First-principles data

Q: What does r²SCAN+rVV10 give for a freestanding (001)-oriented HfO2 thin film 6 cation layers thick, cut from the ferroelectric orthorhombic Pca2_1 phase (polar axis c, with 3 H2O taken up on each face per 26 Å² cell, faces named by its polarization as cut) (remark: this method missed its lab check; the film left that phase as it relaxed, and what it became depends on the search; rough, as the bare film leaves this phase)?
A: The average adsorption energy E_ads per H2O molecule, referenced to the clean slab (negative if favourable) is -1.251 eV.

Task: estimate the r²SCAN on r²SCAN+rVV10 geometries result for a free-standing (011) film of 8 cation layers cut from non-polar orthorhombic (Pbcn) ZrO2 (indexed on a 5.0 × 5.6 × 5.2 Å cell, with 2 H2O taken up on each face per 38 Å² cell) (remark: the same calculation in r2SCAN+rVV10 missed its lab check; the Pbcn crystal isn't quite a minimum; it may have no barrier to the lower form; rough, as the bare film leaves this phase; only metastable).
Answer: average adsorption energy E_ads per H2O molecule, referenced to the clean slab (negative if favourable) -1.558 eV

Task: estimate the LDA on r²SCAN+rVV10 geometries result for a freestanding (001)-oriented Hf0.5Zr0.5O2 thin film 4 cation layers thick, cut from the ferroelectric orthorhombic Pca2_1 phase (polar axis c, Hf and Zr in alternate planes, with 2 H2O taken up on each face per 26 Å² cell, faces named by its polarization as cut) (remark: the same calculation in r2SCAN+rVV10 missed its lab check; the film left that phase as it relaxed, and what it became depends on the search; rough, as the bare film leaves this phase).
Answer: average adsorption energy E_ads per H2O molecule, referenced to the clean slab (negative if favourable) -1.922 eV